{"formula": "La6BiS4", "sg": "Cmcm", "xc": "r2SCAN+rVV10", "bulk modulus [GPa]": 71}
{"formula": "Ag32RhSn7Se32", "sg": "Cm", "xc": "r2SCAN+rVV10", "bulk modulus [GPa]": 43}
{"formula": "ZrGe2", "sg": "Cmcm", "xc": "r2SCAN", "bulk modulus [GPa]": 117}
{"formula": "double perovskite Lu2NiMnO6", "xc": "r2SCAN+U+rVV10", "bulk modulus [GPa]": 208}
{"formula": "Sr2Nb5O9", "sg": "P4/mmm", "xc": "PBEsol", "bulk modulus [GPa]": 198}
{"formula": "RuGa2", "sg": "Fddd", "xc": "r2SCAN", "bulk modulus [GPa]": 180}
{"formula": "Mo2AlGe3", "sg": "P3212", "xc": "r2SCAN", "bulk modulus [GPa]": 179}
{"formula": "Hf4Co2Cd5", "sg": "P2/m", "xc": "r2SCAN", "bulk modulus [GPa]": 96}
{"formula": "YF3", "sg": "P-3c1", "xc": "r2SCAN+rVV10", "bulk modulus [GPa]": 142}
{"formula": "Zr2Zn3Al", "sg": "R-3m", "xc": "PBEsol", "bulk modulus [GPa]": 119}
{"formula": "Sc2IrO6", "sg": "P42/mnm", "xc": "r2SCAN", "bulk modulus [GPa]": 195}
{"formula": "Ba2SrIn2O6", "sg": "I4/mmm", "xc": "r2SCAN", "bulk modulus [GPa]": 104}
{"formula": "SbAsS3", "sg": "P21/c", "xc": "r2SCAN+rVV10", "bulk modulus [GPa]": 20}
{"formula": "GdHf2N3", "sg": "P-3m1", "xc": "r2SCAN", "bulk modulus [GPa]": 232}
{"formula": "AgCd2InS4", "sg": "Pmn21", "xc": "r2SCAN+rVV10", "bulk modulus [GPa]": 62}
{"formula": "C14 HfAl2", "sg": "P63/mmc", "xc": "r2SCAN+rVV10", "bulk modulus [GPa]": 130}